Computed values

## α-cristobalite SiO2(101) with 4.9 single silanols per nm², reaction O-H* + SnMe4 → O-SnMe3* + CH4 (first ligand exchange), 1.63 nm² cell
r2SCAN+rVV10 results
ΔZPE (adsorbed reactants → transition state): -0.09 eV
zero-point correction to ETS − E(separated reactants): -0.09 eV
zero-point energy correction to the adsorption energy before reaction: 0.00 eV
reaction zero-point energy change ΔZPE (infinitely separated reactants to infinitely separated products): -0.04 eV

## Ge(111) with a single hydrogen atom chemisorbed on each first-layer germanium atom, etch step (*Ge)GeHF2 + HCl(g) → *GeH + GeHClF2(g) (HCl breaking the last Ge-Ge back bond), 1.25 nm² cell
r2SCAN+rVV10 results
ZPE correction to Ea (adsorbed state → TS): -0.08 eV
zero-point energy difference, transition state minus isolated reactants: -0.04 eV
ZPE correction to the reactant adsorption energy: 0.04 eV
ZPVE term in ΔEr (sep. reactants → sep. products): 0.04 eV